At the rev-vdW-DF2 level, an ordered monolayer of the phosphonic acid C6H6F9O3P (R-PO(OH)2 → RPO3H* + ½ H2, R = 1H,1H,2H,2H-perfluorohexyl) on Cu(111) (clean surface) (2.6 molecules per nm², 1 per cell) (remark: this kind of calculation missed its lab check) shows a monolayer height, measured from the uncoated surface's highest atom to the molecules' highest atom with H omitted of 9.2 angstrom.